According to PBEsol + Boltzmann transport with a constant relaxation time, CaRh2Ge2 (I4/mmm) (r2SCAN structure) (remark: the same calculation in r2SCAN missed its lab check on Hall coefficients for a constant mean free path; the mean Hall coefficient's sign depends on the scattering that is assumed) has a 295 K ordinary Hall coeff. (low field, B along a, − for electrons, + for holes) of 3.99 ×10⁻¹⁰ m³/C, an ordinary part of the weak-field Hall coefficient at 295 K for H//c (RH < 0 if electron-like) of -0.978 ×10⁻¹⁰ m³/C and an orientationally averaged weak-field ordinary Hall coefficient at 295 K of 2.33 ×10⁻¹⁰ m³/C.
According to r²SCAN, an H atom (neighbours In at 1.72 Å (which has 4 O); nearest O at 2.83 and 2.93 Å) at interstitial H (charge -1; as H on metal; nearest metals In at 1.7 Å, Zn at 3.0 Å, Ga at 3.2 Å, Zn at 3.4 Å and Zn at 3.5 Å) in amorphous InGaZnO₄ generated with a cooling rate of 270 K/ps (remark: such values missed their lab check, which had only other elements; a learned potential made the glass; usually not the lowest form at this charge) has a C_Q(²H) of 0.061 MHz and an EFG asymmetry parameter η of 0.02.
According to scalar-relativistic r²SCAN, an isolated pair of neutral Xe atoms (lowest electronic state found) has a HOMO level at 0.35 Å separation of -2.77 eV, a HOMO level at 0.4 Å separation of -4.17 eV, a HOMO level at 0.45 Å separation of -4.76 eV, a HOMO level at 0.5 Å separation of -7.91 eV, a HOMO level at 0.6 Å separation of -5.84 eV and a HOMO level at 0.7 Å separation of -5.15 eV.
At the r²SCAN level, a Zn atom (bonded to 5 O at 1.95 to 2.16 Å) in amorphous In-Zn oxide (In:Zn = 1:1) (defect-free, quenched sample 3) (remark: such values missed their lab check; a learned potential made the glass) shows a ⁶⁷Zn quadrupolar coupling constant C_Q of 12.5 MHz and an EFG asymmetry parameter η of 0.43.
According to r²SCAN, an Ag substitutional on Sn (Ag_Sn) in inverse spinel zinc orthostannate (P4₁22) has a minimum Ag–O interatomic distance in charge state -2 of 2.15 angstrom and a displacement of Ag from the lattice site in charge state -2 of 0.04 angstrom.
At the B2GP-PLYP-D3(BJ)//ωB97X-D3(BJ) level, the gas-phase dissociative electron attachment e⁻ + ZnMe → Zn + CH3⁻ (remark: not checked against measurements) shows a thermochemical threshold at 0 K of 0.66 eV.
At the PBEsol on r²SCAN geometries level, the four-layer hexagonal inclusion on (111) in iridium (Ir) (Fm3̄m) (both interfaces combined) (remark: not checked against measurements) shows a planar fault energy of 828 mJ/m².
According to a collision-limit estimate on ωB97M(2)//PBE0-D3(BJ), the gas-phase reaction SeH(OH) → SeH + OH (remark: not checked against measurements) has a common logarithm of an upper bound on the high-pressure-limit rate constant in s⁻¹ at 200 °C of -12.3, a common logarithm of an upper bound on the high-pressure-limit rate constant in s⁻¹ at 300 °C of -7.2 and a common logarithm of an upper bound on the high-pressure-limit rate constant in s⁻¹ at 400 °C of -3.7.
At the r²SCAN level, an O vacancy with added 2 H near the interface of SiO2 on the polar faces of 4H-SiC (0.9 Å deep in amorphous SiO₂ measured from interface 1, SiO₂ on the (0001) Si face of 4H-SiC) (remark: one site in one model; the passivant doesn't stay bonded at the defect; not checked against measurements) shows a binding energy (positive if bound) relative to 2 separate atoms of interstitial H 4.1 Å into the amorphous SiO2 (Fermi level at the VBM of 4H-SiC) of 1.33 eV.
According to r²SCAN ΔSCF on r²SCAN+rVV10 geometries, a surface Al atom (bonded to 3 O, and to Cl of the adsorbate; 0.4 Å above the adsorbate-free surface's top heavy atom; one of 3 alike) beside intact adsorbed HfCl4 on clean α-Al₂O₃(0001) slab (areal coverage of 0.73 per square nanometer) (remark: its lab check passed, but had no case like this; at best metastable, as a reacted form is lower) has a XPS chemical shift of Al 2p3/2 from the substrate component of 0.42 eV, an Al 2p3/2 BE shift from the substrate line (initial-state part only) of 0.21 eV and a final-state (screening) contribution to the Al 2p3/2 binding energy shift from the substrate line of 0.21 eV.
According to GGA-PBEsol, an isolated Mo adatom on Mo(110) with in-surface Cu at a concentration of 1/4 ML (remark: not checked against measurements; the added element's arrangement is assumed) has an adatom migration barrier for hopping in the most favorable direction of 0.955 eV and an Ea for exchange with a surface atom of 0.999 eV.
At the HSE06 (partly with r²SCAN force constants) + T-matrix and Boltzmann transport level, Nb on Si's site in zinc-blende GeSi (F-43m) (ordered model, charge -1, 2 unpaired electrons, no free-carrier scattering) (remark: the same calculation in r2SCAN missed its lab check on dopants that give free carriers; leaves out scattering by the defect's spin or reorientation; from a small supercell, whose images affect the defect strongly; the real, disordered material conducts heat much less well) shows a lattice thermal conductivity at 300 K for a defect concentration of 1 × 10¹⁷ cm⁻³ of 131 W m-1 K-1, a κph (T = 300 K, n_def = 1 × 10¹⁸ cm⁻³) of 121 W m-1 K-1, a phonon thermal conductivity at 300 K and a defect density of 1 × 10¹⁹ cm⁻³ of 87.6 W m-1 K-1, a κ_latt(300 K) at a defect concentration of 1×10²⁰ cm⁻³ of 42.4 W m-1 K-1 and a phononic thermal conductivity at 300 K with 1 × 10²¹ defects per cubic centimetre of 15.5 W m-1 K-1.
According to transition-state theory on rev-vdW-DF2//r²SCAN+rVV10 (no better than guessing on published processes), the initial uptake of tricarbonyl(cycloheptatriene)molybdenum after the inhibitor ethanol (100 Pa; a full layer wherever it stays) on adsorbate-free Mo(110) against non-crystalline Si₃N₄ with 4.3 NH₂ and 4.3 NH per square nanometre (precursor pressure at the surface 10 Pa) (remark: this method missed its lab check on sticking probabilities; first steps on ideal surfaces, not a film's selectivity; one patch of a glass that a learned potential made; the slab has a lower form; this approach missed its lab check on selectivity; uptake on Mo(110) is rough; uptake on Si3N4 is rough) has a log10 of the Mo(110)/Si₃N₄ uptake rate ratio at 150 °C of -10.9, a log10 of the Mo(110)/Si₃N₄ uptake rate ratio at 250 °C of -9.2 and a log10 of the Mo(110)/Si₃N₄ uptake rate ratio at 350 °C of -8.1.
At the rev-vdW-DF2 on r²SCAN+rVV10 geometries level, one Ar atom in a-Si:H with 10 at.% H (H₁₂Si₁₀₈ model) (passing through the 11-membered silicon ring at one cell's bottleneck, centered 1.8 Å from the nearest atom of the glass before gas insertion, closest approach Ar to H 2.40 Å) (remark: not checked against measurements; a learned potential made the glass; bonds of the glass change) shows a percolation barrier for permeation through the glass, measured from the free gas of 3.82 eV and a migration barrier from the lowest-energy site to the highest saddle point on the most favorable path through the glass of 4.04 eV.
At the scalar-relativistic r²SCAN level, the isolated neutral Y–Te diatomic system (lowest unrestricted SCF solution located) shows an expectation value of S² at a separation of 1.4 Å of 3.76, an expectation value of S² at a separation of 1.5 Å of 1.21, an expectation value of S² at a separation of 1.6 Å of 3.76, an expectation value of S² at a separation of 1.8 Å of 0.76, an expectation value of S² at a separation of 2 Å of 0.75 and an expectation value of S² at a separation of 2.2 Å of 0.75.
At the PBEsol ΔSCF on r²SCAN+rVV10 geometries level, a surface Si atom (bonded to 4 Ni and Si, and to Cl of the adsorbate; 0.1 Å above the adsorbate-free surface's top heavy atom; one of 2 alike) beside reacted SnCl4 (split into Cl2Sn (on Ni and Si) and 2 × Cl (on Si)) on bare NiSi(010), in the setting Pnma, whose b is the shortest axis (coverage 0.89 per nm²) (remark: its lab check passed, but had no case like this; the thin slab distorts; the surface is metastable, as it has a lower form; other products may be lower) shows a Si 2p3/2 core-level binding energy (CLBE, Fermi-level reference, aligned to one measured peak) of 100.00 eV and a XPS chemical shift of Si 2p3/2 from the substrate component of 0.23 eV.
At the B2GP-PLYP-D3(BJ)//ωB97X-D3(BJ) level, the gas-phase dissociative ionization e⁻ + InCl2(OEt) → InCl(OEt) + Cl⁺ + 2 e⁻ (remark: not checked against measurements) shows a thermochemical threshold at 0 K of 16.54 eV.
According to ωB97X-D3(BJ), gaseous α-terpinene (name: 1-isopropyl-4-methyl-1,3-cyclohexadiene) has a zero-point energy EZP of 6.453 eV.
According to RPBE ΔSCF on r²SCAN+rVV10 geometries, a surface Al atom (bonded to 6 Ni and 2 Al, and to N of the adsorbate; 0.4 Å above the adsorbate-free surface's top heavy atom; one of 2 alike) beside intact adsorbed Ti(NMe2)4 on bare NiAl(110) surface (areal coverage of 1.08 per square nanometer) (remark: its lab check passed, but had no case like this) has a XPS chemical shift of Al 2p3/2 from the substrate component of 0.19 eV.
At the LC-ωPBE-D3(BJ)/SMD//B3LYP-D4 level, the breaking of the germanium-germanium bond in GeH₂F-GeH₃ (a molecular model of germanium) by liquid water (neat H₂O, associative path, 3 added explicit H₂O) (remark: this method missed its lab check; in ωB97M-V/SMD it lies below a neighboring minimum, so is no barrier from that side) shows a Gibbs free energy of the first transition state (Ge-O bond formation and 2 H transfers) relative to the separated reactants at 25 °C of 82.9 kJ/mol and a ΔG‡ for H transfer via TS3 measured from the separated reactants at 25 °C of 143.9 kJ/mol.
According to harmonic transition-state theory on rev-vdW-DF2, the reaction Ru(C2H5)Cp(CO)2* + O* → Ru(CH3CH)Cp(CO)2* + OH* on Ru(10-11) (remark: this method missed its lab check on barriers) has a base-10 logarithm of the per-site forward rate constant in s⁻¹ at 200 °C and unit coverages of -1.8, a base-10 logarithm of the per-site forward rate constant in s⁻¹ at 300 °C and unit coverages of 0.7, a base-10 logarithm of the per-site forward rate constant in s⁻¹ at 400 °C and unit coverages of 2.5 and a base-10 logarithm of the per-site reverse rate constant in s⁻¹ at 300 °C and unit coverages of -7.7.
According to HSE06 on r²SCAN+rVV10 geometries, polar o-ZrO₂ co-doped on the cation sublattice with Ca (3.12%) and Ta (6.25%) (0 GPa, one Zr₂₉Ta₂CaO₆₄ quasirandom supercell, spatially uniform +P to −P switching, tetragonal pathway) has a computed energy gap (at the transition state) of 5.46 eV.
According to a collision-limit estimate on ωB97M(2)//PBE0-D3(BJ), the gas-phase reaction TaCl(NMe2)4 → TaCl(NMe2)3 + NMe2 (remark: not checked against measurements) has a common logarithm of an upper bound on the high-pressure-limit rate constant in s⁻¹ at 200 °C of -13.6, a common logarithm of an upper bound on the high-pressure-limit rate constant in s⁻¹ at 300 °C of -7.8 and a common logarithm of an upper bound on the high-pressure-limit rate constant in s⁻¹ at 400 °C of -3.7.
At the RPBE//rev-vdW-DF2 level, the reaction SiI2CH2CHCH2* → CH2CHCH2* + SiI2* on Si-terminated MnP-type RhSi(011) (axes b < a < c) (remark: not checked against measurements) shows an energy change of the surface reaction, each species adsorbed on its own of -0.22 eV.